GeBi<sub>2</sub>Te<sub>4</sub> (space group R-3m), As on the Te site (As<sub>Te</sub>) (6-fold site), 1 in every 16 substituted | rev-vdW-DF2 | substitution energy E<sub>sub</sub>: 0.9 eV
ScFeO<sub>3</sub> (space group R32), Pt on the Sc site (Pt<sub>Sc</sub>), 1 in every 8 substituted | BLYP (remark: not the ground state) | net magnetic moment of the simulation cell (spin only): 39 μ_B | maximum local spin moment: 4.032 μ_B
NiSi<sub>2</sub> (space group Fm-3m) | GGA-PBEsol | density of states within about 0.2 eV of the Fermi energy: 0.298 states/eV per atom | mean carrier speed at the Fermi energy: 6.648 10⁵ m/s
rock-salt LaAs, (110) surface plane, 19.7 Å thick layer | PET-OMAD-S (machine-learned potential) | γ<sub>surf</sub>: 0.9 J/m^2
CaCu<sub>2</sub>O<sub>3</sub> (space group Pmmn), neutral Cu vacancy defect (Vac<sub>Cu</sub>), cell size N<sub>atoms</sub> = 24 | GGA-PBE | avg. 1NN radial relaxation around the defect (+ outward, − inward): 0.307 Å | displacement d<sub>max</sub> of the most displaced host atom: 0.710 Å
GeSi<sub>3</sub>C<sub>3</sub>Sn (space group P3m1), N on the C site (N<sub>C</sub>) (next to 3 Si and 1 Sn), 1 in every 12 substituted | GGA-PBE | length of lattice vector a: 3.383 Å | cell parameter along the c axis: 11.54 Å | average distance from the impurity site to the 4 nearest atoms: 2.103 Å | relative change in volume per atom: 0.250 %
Li<sub>2</sub>CuO<sub>2</sub> (space group Immm), (010) surface plane, 3.7 Å thick layer | GGA-PBEsol | γ<sub>surf</sub>: 0.7 J/m^2
FeCo2Ni2Pd3 (space group Pm) | EAM (force field) | volume per atom: 13 Å³/atom